Calculated properties

crystal & symmetry & functional & calculated energy gap [eV] \\
\hline
Ca$_{4}$TiN$_{4}$ & P$\bar{1}$, triclinic & HSE06 & 2.51 \\